DFT results

crystal & case & functional & remark & result \\
\hline
one sodium atom on an unsupported, defect-free monolayer of 1H-WS2 & - & HSE06+rVV10 on r2SCAN+rVV10 geometries & not checked against measurements & energy barrier for passing through the monolayer from the landing site 8.84 eV \\
the gas-phase dissociative ionization e⁻ + CH2FI → CH2I⁺ + F + 2 e⁻ & - & r2SCAN-D4//ωB97X-D3(BJ) & - & reaction threshold energy from thermochemistry at 0 K 12.99 eV \\
non-crystalline In–Ga–Zn oxide with [In]:[Ga]:[Zn] = 4:2:3 & O atom (bonded to 3 In; 3.48 Å from the defect) at an O vacancy (charge +2; the missing O was bonded to 2 In, 1 Ga and 1 Zn; nearest metals Ga at 2.1 Å, In at 2.4 Å, In at 2.5 Å, Zn at 2.7 Å and In at 3.0 Å) & r2SCAN & such values missed their lab check; a learned potential made the glass & oxygen-17 quadrupolar coupling C_Q 5.59 MHz; asymmetry ηQ of the quadrupole coupling tensor 0.38 \\
non-crystalline In–Ga–Zn oxide with [In]:[Ga]:[Zn] = 1:1:2 & Zn atom (bonded to 4 O; 2.58 Å from the defect) at interstitial H (charge -1; as a hydroxyl; nearest metals Zn at 2.4 Å, Zn at 2.5 Å, Zn at 2.6 Å, In at 2.8 Å and Zn at 3.1 Å) & r2SCAN & not checked against measurements; a learned potential made the glass; it may ionize in a larger cell; metals trap two of the electrons, and in HSE06 such forms are almost never as stable as charge +1; without the cell's charged background, about 0.2 eV higher per unit of positive charge; with the core hole its sign may differ & initial-state zinc 1s core-electron binding energy minus its mean value in the film without defects 0.17 eV; initial-state zinc 1s core-electron binding energy minus that of the same atom without the defect -0.15 eV \\
reaction Al(CH3CH(CH2)CH3)(acac)* → Al(acac)* + CH3CH(CH2)CH3* on Al-terminated RuAl(100) & acac: acetylacetonate & RPBE//rev-vdW-DF2 & - & Ea from the adsorbed reactant 1.14 eV \\
the reaction RuH(PF3)* → Ru(PF3)* + H* on Ru(0001) & - & harmonic transition-state theory on rev-vdW-DF2 & this method missed its lab check on barriers; a bond is so stretched that an adsorbate may be little more than its pieces; a ligand is bound by another atom than usual & log10 of the forward rate coefficient in s⁻¹ at 200 °C 11.5; log10 of the forward rate coefficient in s⁻¹ at 300 °C 11.8; log10 of the forward rate coefficient in s⁻¹ at 400 °C 12.0; log10 of the reverse rate constant in s⁻¹ at 300 °C, per site at unit coverages 10.3 \\
the aqueous cleavage of the Si-O bond of Si(CH2Cl)(OH)2-OSiH3 (a cluster model of a low-k film or a silane's monolayer) by water & 3 further explicit waters, in pure water, associative path & ωB97M-V/SMD//B3LYP-D4 & this method missed its lab check; the change with temperature is unreliable & ΔG‡(80 °C, largest rise from reactants or any earlier minimum) 103.2 kJ mol⁻¹; base-10 logarithm of the per-bond Eyring rate (s⁻¹) in neat water at 80 °C -2.4; ΔG‡(160 °C, largest rise from reactants or any earlier minimum) 119.3 kJ mol⁻¹; base-10 logarithm of the per-bond Eyring rate (s⁻¹) in neat water at 160 °C -1.4 \\
pristine Au(111) & ordered monolayer of the thiol C11H24S (R-SH → RS* + ½ H2, R = undecyl), 3.92 molecules per nm², 2 per cell & optB88-vdW on rev-vdW-DF2 geometries & this kind of calculation missed its lab check; without the metal adatoms that real thiolates bind; such changes were mostly too negative; noisy by about 0.05 eV; without the herringbone reconstruction & overlayer-induced change in work function ΔW -1.40 eV \\